1. trigonal ZrTi$_{2}$C$_{3}$ (No. 164): PBEsol+DMFT at 600 K with a fixed double counting, paramagnetic band gap of the paramagnetic state from DMFT 0.0 eV, mass enhancement m*/m from DFT+DMFT 1.03, DMFT-calculated electronic heat capacity coefficient per f.u. 2.2 mJ/(mol K²), instantaneous local moment (DFT+DMFT) 1.48 μ_B, long-lived local magnetic moment (DMFT) 0.03 μ_B